Computed values

Calculations on the (100) face of La4N2S3 in Pnnm (6.8 Å slab) with LDA (remark: doubtful: the cells may differ in a second way, such as a distortion that only some of them made, so their differences needn't come from the stated change) yield a calculated energy band gap of 1.4 eV.